Simulation summary

Au2AgCsSe2 (C2/m), neutral Au antisite on the Cs site (Au_Cs), 36-atom cell, from the pure elements; revTPSS (remark: doubtful: it includes the strain energy of another functional's geometry); formation energy E_f 4.3 eV